a-InGaZnO₄ (low density, 4.75 g/cc), O atom (bonded to 1 In, 1 Ga and 1 Zn; 3.65 Å from the defect) at interstitial H (charge -1; as H on metal; nearest metals Ga at 1.5 Å, Ga at 3.6 Å, Ga at 3.6 Å and Zn at 3.9 Å) by HSE06 on r²SCAN geometries (remark: such values missed their lab check; a learned potential made the glass; usually not the lowest form at this charge) => ¹⁷O quadrupolar coupling constant C_Q 4.51 MHz